First-principles data

elementary step CH3N(CH)NH* + * → CH3N(CH)N* + H* on Pt(111) by optB88-vdW//rev-vdW-DF2 (remark: the same calculation in rev-vdW-DF2 missed its lab check) → activation energy (E_a) relative to the adsorbed reactant state 0.93 eV
splitting of AlH(N(CH3)3)* into AlH* and N(CH3)3* on the Al/Ir termination of IrAl(110) by harmonic transition-state theory on optB88-vdW//rev-vdW-DF2 (remark: the same calculation in rev-vdW-DF2 missed its lab check on barriers; a bond is so stretched that an adsorbate may be little more than its pieces; the saddle has no imaginary mode on a rigid slab) → base-10 logarithm of the forward reaction rate constant in s⁻¹ at 200 °C 5.0, base-10 logarithm of the forward reaction rate constant in s⁻¹ at 300 °C 6.3, base-10 logarithm of the forward reaction rate constant in s⁻¹ at 400 °C 7.2
amorphous indium gallium zinc oxide with an atomic ratio of In:Ga:Zn = 10:1:1, In atom (bonded to 5 O at 2.08 to 2.32 Å), defect-free, melt-quenched sample 1 by LAK on r2SCAN geometries (remark: such values missed their lab check, which had only other elements; a learned potential made the glass) → indium-115 quadrupolar coupling C_Q -145 MHz
the reaction cyclo[C(CHCH3)CHCH(O)CHCHCH]* + O* → cyclo[C(CHCH2)CHCH(O)CHCHCH]* + OH* on Mo(111) by optB88-vdW//rev-vdW-DF2 (remark: not checked against measurements) → ΔE_rxn (species adsorbed separately) 0.31 eV
NH2/NH-terminated β-Si3N4(0001) (6.0 NH2 nm⁻², 6.0 NH nm⁻²), band of the N-H stretch of weakly hydrogen-bonded NH bonded to Hf and Si (one mode per cell) at the reacting site after the step N-H* + Hf(NMe2)4 → N-Hf(NMe2)3* + HNMe2, in-plane cell area of 1.5 nm² by rev-vdW-DF2 (remark: the product may have lower forms) → average interatomic distance in the bonds that stretch 1.023 Å
SiO2 (amorphous, low density), one Ar atom, most stable location in one simulation box, center-to-nearest-atom distance in undisturbed glass: 3.37 Å, shortest contact: Ar···O 3.38 Å by r2SCAN on r2SCAN+rVV10 geometries (remark: not checked against measurements; the glass is a bond-switching model) → solution energy E_sol (gas-phase reference, negative = bound) -0.07 eV
substitutional Mg at the Si site in an amorphous SiO2 stack between Mo(110) electrodes with 1.8 extra O/nm², in a-SiO2, 3.2 Å from the outermost atomic plane of the electrode at interface 1, coordinated by 4 O, 8.9×10¹³ cm⁻² by PBEsol (remark: one site in one model; includes another atom's leaving its site; includes a wider rearrangement of the stack; only its sign was checked against measurements) → electron injection barrier shift (positive = EWF increase) -0.10 eV
amorphous indium gallium zinc oxide with an atomic ratio of In:Ga:Zn = 1:1:2, In atom (neighbours O at 2.05, 2.07, 2.07 and 2.11 Å; nearest metal Zn at 2.94 Å; 3.15 Å from the defect) at interstitial H (charge 0; as H on metal; nearest metals Zn at 1.8 Å, Ga at 2.7 Å, Zn at 2.9 Å, In at 2.9 Å and In at 3.2 Å) by r2SCAN (remark: a learned potential made the glass; the structure isn't a minimum in HSE06; this method's Ga and In couplings were 30 to 70% too small in two measured radicals; the isotropic part lacks core polarization; this form is never the stable one in HSE06) → A_iso(¹¹⁵In) -22.0 MHz, ¹¹⁵In hyperfine interaction along the principal axis of weakest coupling -21.2 MHz, middle eigenvalue of the In-115 hyperfine matrix (ordered by magnitude) -21.7 MHz, largest-magnitude eigenvalue of the In-115 hyperfine matrix -23.1 MHz
RhGa3 (Cmcm), r2SCAN-optimized geometry with lattice parameters a < c < b by r2SCAN + spin-orbit coupling → specific Sharvin conductance, (001) plane 0.491 ×10¹⁵ S/m², specific Sharvin conductance, (100) plane 0.372 ×10¹⁵ S/m², specific Sharvin conductance, (010) plane 0.495 ×10¹⁵ S/m², specific Sharvin conductance, (110) plane 0.409 ×10¹⁵ S/m², specific Sharvin conductance, (101) plane 0.402 ×10¹⁵ S/m², specific Sharvin conductance, (011) plane 0.476 ×10¹⁵ S/m²
L21 AgAuZn2 by PBEsol (remark: not checked against measurements) → specific Sharvin conductance, (001) plane 0.900 ×10¹⁵ S/m², specific Sharvin conductance, (110) plane 0.879 ×10¹⁵ S/m², specific Sharvin conductance, (111) plane 0.910 ×10¹⁵ S/m², mean ballistic G/A, averaged over all planes 0.894 ×10¹⁵ S/m²
Si dangling bond (backed by three Si) near the interface of HfO2/SiO2 on Si(001) (model 2), 0.6 Å from the bottom SiO2/Si(001) interface (interface 4), on the Si side by r2SCAN (remark: one site in one model; shallow levels aren't counted) → stable charge state at the Si VBM 0.00 e, stable defect charge at the n-type limit of the Si gap (E_F = E_CBM) -1 e
non-crystalline InGaZnO4 formed by cooling at 270 kelvin per picosecond, Ga atom (bonded to 4 O; 3.82 Å from the defect) at interstitial H (charge +1; as a hydroxyl; nearest metals Ga at 2.4 Å, Zn at 2.6 Å, Ga at 2.6 Å, In at 2.7 Å and In at 2.7 Å) by r2SCAN (remark: not checked against measurements; a learned potential made the glass; without the cell's charged background, about 0.2 eV higher per unit of positive charge; with the core hole its sign may differ) → Ga 1s binding energy shift without final-state effects, relative to the Ga average in the defect-free film 0.22 eV, ΔE_B(Ga 1s, initial state) with respect to the same site in the defect-free cell -0.03 eV
GaN in the zinc blende structure with magnesium occupying 2.08% of the cation sites and oxygen 2.08% of the anion sites, cell and ions relaxed to zero stress, single Ga47MgN47O SQS cell by PBEsol (remark: not checked against measurements) → lattice parameter a 4.502 Å
the reaction cyclo[C(C(C)(CH))CHCHCCHCH]* → CHCHC(C(C)(CH))CHCHC* on Ru(10-11) by rev-vdW-DF2 (remark: not checked against measurements) → ΔE_rxn (species adsorbed separately) -0.40 eV
Ti_ad on free-standing ML SnO by r2SCAN+rVV10 + spin-orbit coupling (remark: the electrons may not be bound; the same atoms are lower as another defect; one charge is never the lowest in HSE06 (negative U); an unsure charge correction; such values missed their lab check) → E(−1/−2) - E_VBM 3.86 eV, E_CBM - E(−1/−2) -0.45 eV, ε(-1/-2) vs. vacuum -2.00 eV
gas-phase reaction SiCl3N(C(CH3)(NCH3))(CH3) → SiCl3NC(CH3)(NCH3) + CH3 by ωB97M-V//PBE0-D3(BJ) (remark: not checked against measurements) → Δ_rH(298 K) 361.8 kJ mol⁻¹
gas-phase reaction Mg(acac)2 → Mg(acac) + acac, acac: acetylacetonato by a collision-limit estimate on CCSD(T)//PBE0-D3(BJ) (remark: not checked against measurements) → upper limit of log10 k∞ (k∞ in s⁻¹) at 200 °C -37.0, upper limit of log10 k∞ (k∞ in s⁻¹) at 300 °C -26.9, upper limit of log10 k∞ (k∞ in s⁻¹) at 400 °C -19.7
an isolated pair of neutral Be and Ca atoms, lowest electronic state found by scalar-relativistic r2SCAN → HOMO eigenvalue at an interatomic distance of 0.07 Å -3.61 eV, HOMO eigenvalue at an interatomic distance of 0.1 Å -3.60 eV, HOMO eigenvalue at an interatomic distance of 0.125 Å -2.95 eV, HOMO eigenvalue at an interatomic distance of 0.15 Å -3.19 eV, HOMO eigenvalue at an interatomic distance of 0.2 Å -3.58 eV, HOMO eigenvalue at an interatomic distance of 0.25 Å -3.51 eV
In solute at the fcc Cu Σ5 (001) twist grain boundary, areal solute density 1/0.64 nm⁻² by r2SCAN (remark: this method missed its lab check) → minimum segregation energy over all sites, relative to a substitutional site in bulk Cu (negative if bound) -0.71 eV
monoclinic ZrO2 (P21/c), La on Zr's site, charge 0, spin 1/2, about C1 symmetry, nucleus: La with 7 O at 2.25 to 2.44 Å, part of the defect, 2.37 Å from the atom with the most spin by DD-PBE0 on HSE06 geometries (remark: a lower, rearranged state exists) → N↑ − N↓ in the atom's Voronoi cell 0.023 electrons
zinc-blende GaP (F-43m), vacancy of Ga, charge 0, spin 3/2, about Td symmetry, nucleus: Ga with 4 P at 2.36 Å, 4.58 Å from the atom with the most spin, mean of 12 alike by r2SCAN on HSE06 geometries → N↑ − N↓ in the atom's Voronoi cell -0.002 electrons
dicobalt hexacarbonyl tert-butylacetylene adsorbed on bare Si(100), with buckled dimers (p(2×2)), coverage 0.42 × 10¹⁴ cm⁻², molecular state by RPBE-D3//r2SCAN+rVV10 (remark: the same calculation in r2SCAN+rVV10 missed its lab check; partly dissociated, with a bond stretched by over 18%) → adsorption energy (negative if bound) -1.60 eV
the reaction CH2CHO* → CHCHO* + H* on W(110) by RPBE//rev-vdW-DF2 → activation energy (E_a) relative to the adsorbed reactant state 0.47 eV
Sc/F co-substituted anatase TiO2 with 1 Sc on the Ti sublattice and 1 F on the O sublattice per 8 f.u., lowest arrangement found, stress-free, space group Cmm2, the ideal anatase cell's axes a ≤ b, single domain at 0 K and fixed strain by r2SCAN+rVV10 with PBEsol's Born charges and ε∞ (remark: this method missed its lab check) → orientationally averaged static dielectric constant 46.1, total (electronic + ionic) dielectric constant along a 46.5, b-axis static k value 68.5, static dielectric constant along c 23.5
dissociation of Mo(NH)(PF3)3* into Mo(PF3)3* and NH* on Mo/N-terminated β-Mo2N(001) by r2SCAN+rVV10//rev-vdW-DF2 (remark: this method puts whole depositions too far uphill) → ΔE_rxn (species adsorbed separately) 0.13 eV
solid Zn(C14H28N3OS)2 (C14H28N3OS has SMILES CC(C)N(C(=O)N=C([S-])N(C(C)C)C(C)C)C(C)C), molecular lattice, space group P21, primitive-cell Z = 2 by r2SCAN+rVV10//rev-vdW-DF2 (remark: the same calculation in rev-vdW-DF2 missed its lab check on differences between like compounds) → static-lattice sublimation energy 187.6 kJ mol⁻¹, enthalpy of sublimation at 298 K 184.9 kJ mol⁻¹
gas-phase reaction InH2(NiPr2) → InH2 + NiPr2 by PBE0-D3(BJ) (remark: not checked against measurements) → bond dissociation enthalpy, ΔH_298 248.1 kJ mol⁻¹, entropy change of the reaction at 298 K and 1 bar 178 J/(mol K)
amorphous indium gallium zinc oxide with an atomic ratio of In:Ga:Zn = 2:1:2, O atom (bonded to 3 In; 3.89 Å from the defect) at an O vacancy holding one H (charge -1; as H on metal; the missing O was bonded to 1 In, 1 Ga and 1 Zn; nearest metals Ga at 1.8 Å, Zn at 2.0 Å, In at 2.5 Å, Zn at 3.0 Å and Zn at 3.3 Å) by r2SCAN (remark: such values missed their lab check; a learned potential made the glass; it may ionize in a larger cell; metals trap two of the electrons, and in HSE06 such forms are almost never as stable as charge +1; includes a lasting rearrangement of the glass) → ¹⁷O QCC (C_Q) 4.87 MHz, EFG asymmetry parameter η 0.35
tetragonal (P42/nmc) HfO2 with Al on 12.5% of the cation sites and compensating vacancies on 3.12% of the O sites, with the dopants clustered on neighbouring sites, no applied stress or strain, modeled with a Hf28Al4O62 cell by r2SCAN+rVV10 (remark: not checked against measurements; the tetragonal cell is distorted, and is tetragonal only on average) → shortest pseudocubic lattice parameter 5.014 Å, length of the middle pseudocubic axis 5.036 Å, pseudocubic long-axis length 5.192 Å
reaction H2* + O* → OH* + H* on Ru/Si-terminated CsCl-type RuSi(110) by r2SCAN+rVV10//rev-vdW-DF2 (remark: not checked against measurements) → ΔE_rxn (species adsorbed separately) 0.10 eV
gas-phase electron-impact dissociative ionization e + RuClBr2 → RuClBr⁺ + Br + 2e by B2GP-PLYP-D3(BJ)//ωB97X-D3(BJ) (remark: not checked against measurements) → thermochemical threshold at 0 K 11.47 eV
oxygen interstitial defect in amorphous In-Ga-Zn oxide of metal composition In:Ga:Zn = 2:3:1, peroxide configuration when the defect charge is 0, one O coordinated to Ga at 1.93 and 1.96 Å, the other to Ga at 2.00 and 2.07 Å, Fermi energy at the conduction band edge, relative to ½O2 by DD-PBE0 (remark: a learned potential made the glass; not checked against measurements, and a related check on crystals missed; one site in one model; includes a lasting rearrangement of the glass) → energy of formation for charge state -2 -1.56 eV